crystal; case; theory; remark; result
2-atom magnesium cluster adsorbed on the α-cristobalite SiO2(101) surface bearing 2.4 trimethylsiloxy and 2.4 OH groups per nm²; most stable configuration found, no reaction with the surface; r²SCAN+rVV10; "this method missed its lab check; an atom lies within the surface; includes the cost of raising sunken adatoms to the surface"; "binding energy per atom relative to isolated adatoms (positive = bound) 0.06 eV; reaction energy for cluster(N) → cluster(N−1) + isolated adatom, all adsorbed 0.12 eV"
Ir_2/Cl:Si(100)-(2×1), each dimer atom singly Cl-capped; lowest-energy configuration found, surface reaction allowed; PBEsol; "the same calculation in r2SCAN+rVV10 missed its lab check; an atom lies within the surface; the lowest form lies wholly beneath the top layer; it reacts with the surface, and a lower structure may well be missing"; "binding energy per atom relative to isolated adatoms (positive = bound) 0.73 eV; formation energy per metal atom (reference: bulk metal) 0.62 eV"
Sn_4 cluster adsorbed on a freestanding MoS2 monolayer with a top-side S vacancy concentration of 1/16; most stable configuration found, no reaction with the surface; rev-vdW-DF2; "the same calculation in r2SCAN+rVV10 missed its lab check; each separated part has a vacancy of its own; the flat form isn't level"; "binding energy per atom relative to isolated adatoms (positive = bound) -0.42 eV; reaction energy for cluster(N) → cluster(N−1) + isolated adatom, all adsorbed -0.35 eV; E_2 + E_2 − EN (adsorbed clusters, N the total number of atoms) -0.57 eV"
a 4-atom Mg cluster on bare TiN(100); lowest form found, unreacted with the surface; r²SCAN+rVV10; "this method missed its lab check; a larger cell may hold a lower, longer shape"; "binding energy per atom relative to isolated adatoms (positive = bound) 0.62 eV; reaction energy for cluster(N) → cluster(N−1) + isolated adatom, all adsorbed 1.12 eV; formation energy per metal atom (reference: bulk metal) 0.36 eV; mean adsorption energy per atom relative to free atoms (positive = exothermic) 1.45 eV; E_2 + E_2 − EN (adsorbed clusters, N the total number of atoms) 1.31 eV"
Al_3 on clean Ge(100)-p(2×2) with buckled dimers; most stable configuration found, no reaction with the surface; rev-vdW-DF2; "the same calculation in r2SCAN+rVV10 missed its lab check; may include a change of the surface itself; the intact adatom is only metastable"; "binding energy per atom relative to isolated adatoms (positive = bound) 0.54 eV; reaction energy for cluster(N) → cluster(N−1) + isolated adatom, all adsorbed 0.36 eV"